First-principles data

rev-vdW-DF2 run on surface reaction Mo(CH2CHCH2)(ads) + O(ads) → Mo(ads) + CH2CH(CH2)O(ads) on Mo(111) (remark: this method puts whole depositions too far uphill) finished: reaction energy (each species adsorbed separately) = 1.53 eV
PBEsol on HSE06 geometries run on α-quartz SiO2 (P3_221, trigonal), oxygen vacancy defect complexed with an oxygen vacancy defect, charge +1, spin 1/2, about C1 symmetry, nucleus: Si with 4 O at 1.61 to 1.62 Å, 3.07 Å from the atom with the most spin (remark: this charge is never the stable one; the isotropic part lacks core polarization) finished: isotropic ²⁹Si hyperfine coupling a = -26.7 MHz, axial ²⁹Si hyperfine coupling b (A∥ = a + 2b) = -1.87 MHz
DD-PBE0 on HSE06 geometries run on cubic GaAs, interstitial nitrogen, charge 0, spin 1/2, about C2v symmetry, nucleus: As with 4 Ga at 2.43 to 2.46 Å, 3.67 Å from the atom with the most spin, mean of 4 alike finished: quadrupole coupling eQVzz/h of ⁷⁵As = 14.0 MHz, net spin on the atom (in its Voronoi cell) = 0.023 electrons
ωB97M-V without VV10//ωB97X-D3(BJ) run on gaseous WMe, name: methyltungsten finished: dipole moment = 1.19 D
r2SCAN + Landauer transport run on Mn at the Σ = 9 (221)[1-10] symmetric tilt grain boundary in fcc Ir, substitutional at Ir site, 2.25 solute atoms/nm² (remark: this method missed its lab check on pure metals' clean boundaries; what a magnetic solute adds depends strongly on the functional; may not be converged) finished: specific resistance of one spin channel alone (spin up) = 1.45 fΩ m², specific resistance of one spin channel alone (spin down) = 1.62 fΩ m²
rev-vdW-DF2 on r2SCAN+rVV10 geometries run on glassy Al3O3N, reaction Al-N + H2O → Al-OH + H-N of one molecule with one Al-N bond, at a representative 1.78 Å Al–N bond, with the attacked Al coordinated by 2 O and 2 N, and the leaving N by 4 Al at 94°, 110° and 116° to that bond (remark: barely checked against measurements; a learned potential made the glass; other bonds change too; probably about 0.2 eV too low, to judge by coupled cluster on molecules; the search is unsure in glasses with a metal; the attacked bond doesn't fully break; a higher saddle may lie on the way) finished: transition-state energy (relative to the free gas and the empty glass) = 1.83 eV, activation barrier (from the molecule's lowest state beside the bond) = 1.34 eV
RPBE//r2SCAN+rVV10 run on β-Si3N4(0001) surface with 6.0 NH2 and 6.0 NH groups per nm², etch step (*N)2SiF2 + H(g) → (*N)SiF2• + *NH (H• breaking the Si-N back bond, from the N side; once the site has reacted with 1 HF; the site also has a dative bond to *NH2), A = 1.50 nm² per surface cell (remark: r2SCAN+rVV10 missed its lab check on barriers; semilocal DFT tends to lower or remove radicals' barriers) finished: activation barrier (from the adsorbed state) = 0.45 eV, transition-state energy (relative to the separated reactants) = 0.67 eV, overall barrier (largest rise from any state to a later one) = 0.67 eV
r2SCAN + transition-state theory with r2SCAN vibrations run on Si adatom on Pd2Si(0001) (Fe2P-type, Pd/Si-terminated), bulk-truncated surface, most stable termination (remark: this method missed its lab check on pure metals' adatoms; the vibrations may not be converged with the k-points; the crystal distorts easily, so it may depend on the cell; may be far off, as the crystal is nearly unstable) finished: log10 of the defect's own diffusion coefficient in cm²/s at 300 °C = -10.3, log10 of the surface mass-transport diffusivity δD in cm³/s at 100 °C (stoichiometric crystal) = -32.0, log10 of the surface mass-transport diffusivity δD in cm³/s at 300 °C (stoichiometric crystal) = -24.1, log10 of the surface mass-transport diffusivity δD in cm³/s at 400 °C (stoichiometric crystal) = -22.0
RPBE on rescaled rev-vdW-DF2 geometries run on Ga in place of one Ti atom 4.2 Å below the Al-terminated γ-TiAl(110) surface, indices of the four-atom cell (remark: the same calculation in rev-vdW-DF2 missed its lab check on pure metals) finished: substitution energy (Ga taken from gaseous GaH3 minus 3/2 H2, Ti returned to solid Ti) = -1.09 eV
LDA on PBEsol geometries run on NiSi2 (Fm-3m), randomly placed interstitial H atoms, 2.9 per 100 lattice sites finished: density of states at the Fermi level = 0.23 states/(eV atom)
r²SCAN run on threefold-coordinated Ge with two Si and one Ge neighbours and an unpaired dangling bond, near SiO2 on relaxed Si0.25Ge0.75(001), 1.4 Å into the Si0.25Ge0.75 from interface 1, total charge +1, reaction: Ge-H + H on an anion → bare Ge + H2 (remark: one path at one site in one model; the same calculation in HSE06 missed its lab check) finished: reverse barrier = 0.43 eV
RPBE//r2SCAN+rVV10 run on bare Cu(111), reaction RuCpEt(CO)2 → C9H9O2Ru* + H* (by C-H scission; RuCpEt(CO)2 = dicarbonyl(cyclopentadienyl)(ethyl)ruthenium), 0.88 nm² cell (remark: r2SCAN+rVV10 missed its lab check on barriers; a lower path may exist) finished: activation barrier (from the adsorbed state) = 2.35 eV, transition-state energy (relative to the separated reactants) = 2.81 eV
PBEsol ΔSCF on r2SCAN+rVV10 geometries run on bare W(110) slab, Si atom (bonded to 2 N and 2 C) of intact adsorbed SiMe2(NMe2)2, 0.88 nm⁻² coverage (remark: its lab check passed, but had no case like this; at best metastable, as a reacted form is lower; the hole is probably overscreened in this small cell) finished: core-level Si 2p3/2 binding energy (from the Fermi level, calibrated to one measured line) = 101.94 eV
HSE06 (relaxed in HSE06) run on single N-for-O substitution in a low-density model of amorphous InGaZnO4 at 5.24 g/cm³, O site originally coordinated by two Ga at 1.86 and 1.88 Å and one Zn at 2.04 Å (remark: a learned potential made the glass; not checked against measurements, and a related check on crystals missed; one site in one model) finished: reaction energy of filling the O vacancy (negative if favourable) (from ½N2, charge 0 when empty and -1 when filled, Fermi level at the conduction band minimum) = -0.34 eV, reaction energy of filling the O vacancy (negative if favourable) (from ½N2, charge +2 when empty and -1 when filled, Fermi level at the conduction band minimum) = 0.04 eV
r2SCAN+rVV10 run on TiO2 (rutile), (001) film, 25% of the mismatch with IrO2 accommodated elastically, space group P42/mnm (remark: not checked against measurements) finished: mean bond length of Ti = 1.950 Å, shortest bond of Ti = 1.946 Å, effective coordination number of Ti = 6, largest displacement of Ti from its ideal site = 0.00 Å, largest displacement of O from its ideal site = 0.01 Å
LAK on r2SCAN geometries run on amorphous multicomponent oxide with In, Ga and Zn cations in a mole ratio of 2:1:2, O atom (bonded to 2 In and 2 Zn; to 1 In and 2 Zn without the defect; 3.60 Å from the defect) at interstitial H (charge -1; as H on metal; nearest metals Zn at 1.6 Å, Zn at 1.7 Å, Ga at 2.8 Å, Zn at 3.3 Å and Ga at 3.3 Å) (remark: such values missed their lab check; a learned potential made the glass; usually not the lowest form at this charge; the sign means little, as η is near 1) finished: quadrupole coupling C_Q of ¹⁷O = 3.03 MHz
optB86b-vdW run on antiparallel HfSe2 homobilayer switching from AbC AcB to AbC BaC stacking by interlayer sliding, P_⊥ = 1 GPa, sites bottom → top, anions uppercase (remark: not checked against measurements; sensitive to the choice of valence shells) finished: sliding barrier = 19.10 meV per unit cell, sliding barrier per area = 1.587 meV/Å², peak interlayer shear stress = 371 MPa
HSE06+rVV10 on r2SCAN+rVV10 geometries run on one In atom on free-standing monolayer 1H-MoSe2 with one Mo vacancy (remark: the same calculation in r2SCAN+rVV10 missed its lab check) finished: binding energy (at its deepest site, against the free atom, positive if bound) = 5.26 eV, energy relative to an adatom on the pristine sheet (at its deepest site) = -3.94 eV
r2SCAN + transition-state theory with a kT/h prefactor run on SiO2 on strained Si0.75Ge0.25(001), lattice-matched in-plane to Si, Si dangling bond (backed by two Si and one Ge, a model of the Pb1 centre) near the interface, 1.0 Å into the Si0.75Ge0.25 from interface 1, total charge 0, reaction: Si-H → bare Si + H in a nearby bond (remark: one path at one site in one model; the same calculation in HSE06 missed its lab check) finished: log10 of the zero-point-corrected forward rate per second (at 125 °C) = -19.1, log10 of the zero-point-corrected forward rate per second (at 400 °C) = -5.8, log10 of the zero-point-corrected reverse rate per second (at 125 °C) = 5.8, log10 of the zero-point-corrected reverse rate per second (at 400 °C) = 9.0
r²SCAN run on alpha-Al2O3 (R-3c), Ru on Al's site, in its lowest form at each charge (remark: the supercell may bias an open shell's anisotropy; not checked against measurements) finished: slope of the formation energy with tensile biaxial strain in the (001) plane (charge +1, Fermi level at the valence band top) = -75 meV/%, slope of the formation energy with tensile strain under uniaxial stress along [100] (charge +1, Fermi level at the valence band top, minimum over orientations) = -38 meV/%, slope of the formation energy with tensile strain under uniaxial stress along [100] (charge +1, Fermi level at the valence band top, maximum over orientations) = -13 meV/%
ωB97M-V//ωB97X-D3(BJ) run on gas-phase electron-impact dissociative ionization RuH2F2 + e⁻ → F⁺ + RuH2F + 2e⁻ (remark: not checked against measurements; a species has a lower, rearranged form) finished: thermochemical threshold energy at 0 K = 22.15 eV
r2SCAN+rVV10 run on SiBCN glass (H atomic fraction 8%, model stoichiometry Si28B24N54C8H10), reaction Si-N + NH3 → Si-NH2 + H-N of one molecule with one Si-N bond, at one 1.74 Å bond picked as typical, with the attacked Si bonded to 4 N, and the leaving N to 1 B and 2 Si at angles of 116° and 121° to the bond, in the product (remark: the glass is a bond-switching model; other bonds change too; the attacked bond doesn't fully break) finished: Bader charge of the attacked Si = 3.10 e, Bader charge of the leaving N = -2.08 e, Bader charge of the molecule's N = -1.57 e, Bader charge of the transferred H = 0.48 e
r2SCAN+rVV10 run on Pca2₁ HfO2 with 3.12% Ca on cation sites, compensated by vacancies on 1.56% of O sites, (111)-oriented film at 0% biaxial strain, single Hf31CaO63 special quasirandom structure finished: mean Bader charge of Ca = 1.58 e, mean Bader charge of Hf = 2.73 e, mean Bader charge of O = -1.37 e
PBEsol on HSE06 geometries run on beta-Ga2O3, gallium vacancy defect complexed with interstitial hydrogen, charge -1, spin 1/2, on the Ga site with 4 O at a mean 1.84 Å, about Cs symmetry, nucleus: Ga with 4 O at 1.83 to 1.87 Å, 3.24 Å from the atom with the most spin, mean of 2 alike (remark: the isotropic part lacks core polarization) finished: isotropic ⁶⁹Ga hyperfine coupling a = -4.49 MHz, axial ⁶⁹Ga hyperfine coupling b (A∥ = a + 2b) = 0.39 MHz